When the (110) surface of TiMnRh2 (P4/mmm) (6.5 Å film) is calculated with PBEsol+SOC, the total magnetic moment per atom is 1.03 μB/atom.
We ran hybrid DFT (HSE06) on Mg substituting for Fe (Mg_Fe) in Fr3FeF6 (Fm-3m, no. 225) (1 in every 4 substituted) and found that its calculated widest DOS gap near the Fermi level E_F is 4.209 eV, its calculated HOMO-LUMO energy gap ΔE_HL is 0.000 eV, its total spin magnetic moment of the cell is 14 μ_B and its max. atomic spin moment m_s is 4.078 μ_B.
When Cd substituting for In (Cd_In) (6-fold site) in In3S4 (I41/amd, no. 141) (1 in every 12 substituted) is calculated with DFT-PBEsol, the density of states N(E) averaged over approximately E_F ± 0.4 eV is 0.277 states/eV per atom.
When a neutral Ge vacancy (V_Ge) (site 4 of 8) in Ge2Si (Cm, no. 8) (periodic cell with 72 atoms) is calculated with DFT (r2SCAN), the calculated HOMO-LUMO energy gap ΔE_HL is 0.000 eV.
We ran SevenNet-l3i5 (machine-learned potential) on MnCoPd2Ni8 (P-1, no. 2) and found that its aggregate shear-wave velocity V_S is 2.547 km/s and its Debye temperature (elastic) is 374.4 K.
When Zn substituting for Ga (Zn_Ga) in ScAg2GaS4 (I-4, no. 82) (1 in every 5 substituted) is calculated with DFT (r2SCAN), the substitution energy E_sub is 1.23 eV.
When C substituting for O (C_O) (5-fold site) in Sr2PbO4-type cadmium stannate (1 in every 16 substituted) is calculated with r²SCAN+D3(BJ), the substitution energy E_sub is 7.62 eV.
When a neutral N vacancy (site 5 of 8) in Y3In3Ga2N8 (Pm) (32-atom cell) is calculated with DFT (r2SCAN), the calculated widest DOS gap near the Fermi level E_F is 0.759 eV and the calculated HOMO-LUMO energy gap ΔE_HL is 0.000 eV.
When ordered Zr0.5Ti0.5Mn2(10-10) (P-3m1, no. 164) (4.1 Å slab) is calculated with DFT (r2SCAN) (remark: doubtful), the density of states N(E) averaged over approximately E_F ± 0.2 eV is 0.797 states/eV per atom, the spin polarisation in the vicinity of the Fermi level is -6.37 % and the max. atomic spin moment m_s is 3.750 μ_B.
We ran DFT (LDA) on C substituting for N (C_N) (site 8 of 8) in ordered Ga0.75Al0.25N (P3m1, no. 156) (4.17% C-doped) (remark: doubtful: the moment doesn't fit the electron count, so bands are partly filled on this k-mesh) and found that its total spin magnetic moment of the cell is 0.813 μ_B and its max. atomic spin moment m_s is 0.138 μ_B.
When Zn substituting for Ag in LaPt4Ag (F-43m) (1 in 8) is calculated with r²SCAN+rVV10, the density of states N(E) averaged over approximately E_F ± 0.4 eV is 0.523 states/eV per atom.
When ordered Cd0.6Hg0.4S0.6Se0.4(100) (C2, no. 5) (4.7 Å slab) is calculated with HSEsol (remark: doubtful: it includes the strain energy of another functional's geometry), the γ_surf is 0.42 J/m2.
When Mg3Ag2Ga9(100) (C2/m, no. 12) (12.0 Å slab) is calculated with HSE12, the work function is 3.99 eV.
When the (100) surface of BaPtGe3 (I4mm) (6.8 Å film) is calculated with hybrid DFT (HSE06) (remark: doubtful), the density of states N(E) averaged over approximately E_F ± 0.2 eV is 0.347 states/eV per atom.
We ran hybrid DFT (HSE06) on Rh4Co6NiRu (P-1, no. 2) and found that its total magnetic moment per atom is 1.65 μB/atom.
When a neutral Al vacancy (V_Al) in Fr2AlSb2 (C2/c, no. 15) (periodic cell with 30 atoms) is calculated with hybrid DFT (HSE06), the density of states N(E) averaged over approximately E_F ± 0.4 eV is 0.450 states/eV per atom.
When Ba substituting for Sr (Ba_Sr) (site 1 of 2) in SrAuP (P-6m2, no. 187) (1 in every 12 substituted) is calculated with rev-vdW-DF2, the density of states N(E) averaged over approximately E_F ± 0.4 eV is 0.186 states/eV per atom.
We ran r²SCAN+rVV10 on the (10-10) surface of delta-Pd2Al3 (P-3m1) (14.6 Å film) and found that its density of states N(E) averaged over approximately E_F ± 0.2 eV is 0.276 states/eV per atom.
When SbTeBr (P3m1, no. 156) is calculated with rVV10, the stiffness matrix element C44 is 14.35 GPa and the polycrystalline Poisson's ratio ν (Hill average) is 0.275.
We ran DFT-PBEsol on Au2SnBi2 (P21/m, no. 11) and found that its formation enthalpy is -0.04 eV atom⁻¹.
When Ca3Ga4Al2 (C2/m) is calculated with OFR2 (remark: doubtful: it includes the strain energy of another functional's geometry), the formation enthalpy is -0.47 eV atom⁻¹.
When Mn substituting for Ni (Mn_Ni) (next to 1 Pd and 6 Te) in CoPdNi2Te6 (R3, no. 146) (1 in every 6 substituted) is calculated with vdW-DF2, the density of states N(E) averaged over approximately E_F ± 0.4 eV is 0.662 states/eV per atom, the spin polarisation in the vicinity of the Fermi level is -3.94 %, the total spin magnetic moment of the cell is 2.784 μ_B and the max. atomic spin moment m_s is 2.859 μ_B.
When a neutral native Si interstitial (Si_i) in ordered Ge2.75Si0.25C (Pm, no. 6) (48-atom simulation cell, with respect to the elemental phases) is calculated with rev-vdW-DF2 (remark: doubtful: it includes the strain energy of another functional's geometry), the formation enthalpy is 3.37 eV.
When Hf substituting for Y (Hf_Y) (next to 12 Si) in Y2RhSi3 (P63/mmc, no. 194) (1 in every 8 substituted) is calculated with hybrid DFT (HSE06), the density of states N(E) averaged over approximately E_F ± 0.4 eV is 0.229 states/eV per atom.